Computed values

Calculations on hafnium tantalum nitride (HfTaN$_2$) [P$\bar{6}$m2] with PET-OMat-S (machine-learned potential) (remark: without LO-TO splitting) yield an ω$_{max}$(Γ) of 557 cm-1.
With HSE06@PBE, we obtain for a two-dimensional crystal of Zr$_2$P$_2$ClBr (remark: doubtful) an IP of 4.16 eV.
Calculations on potassium vanadium selenide (KVSe$_2$) [C2/c] with MACE-MPA-0 (machine-learned potential) (remark: doubtful: it relaxed to a cell whose proportions differ from the given one's by over 8%) yield an average volume per atom of 29.3 Å³/atom.
With LDA, we obtain for silicon tetrabromide [P2$_1$/c] (-0.75% strain applied along the [001] axis) an electron effective mass m* of 0.65 m0.
Calculations on cadmium mercury zinc telluride (CdHg$_2$ZnTe$_4$) [Pmm2] with SevenNet-0 (machine-learned potential) yield a frequency of the lowest Γ-point optical mode (negative values denote imaginary frequencies) of 23.45 cm-1.
With PBE, we obtain for titanium tungsten molybdenum silicide (Ti$_2$WMoSi$_4$) [Pm] (+2% (001) biaxial strain) a calculated energy band gap of 0.00 eV.
Calculations on polar orthorhombic hafnia [Pca2$_1$] (+2.4% (010) biaxial strain) with PBEsol (remark: doubtful) yield an electron effective mass m* of 1.33 m0.
Calculations on W$_2$NbCN$_2$ [Pm] with r2SCAN yield a mean density of states in a window of roughly ±0.2 eV centred on E$_F$ of 0.319 states/eV per atom.